DFT results

Calculations on decomposition of adsorbed RhCl(PF₃) to adsorbed RhCl and adsorbed PF₃ on the Rh(100) surface with RPBE//rev-vdW-DF2 (remark: an earlier saddle may be higher) yield a reaction barrier measured from the adsorbed reactant of 0.34 eV.
Calculations on the reaction Cu(hfac)(vtms)* → Cu(hfac)* + vtms* on Al-terminated θ-CuAl2(001) precovered with 21.9 Cu per nm² (1.83 nm² cell, hfac: hexafluoroacetylacetonate, vtms: vinyltrimethylsilane, SiC5H12) with rev-vdW-DF2 (remark: this method missed its lab check on clean surfaces' barriers; the surface itself rearranges; the layer rearranges into a lower form than its reference; it may split as it lands; counts from the reactant's rearranged layer; the layer is metastable) yield a reaction barrier measured from the adsorbed reactant of 0.20 eV.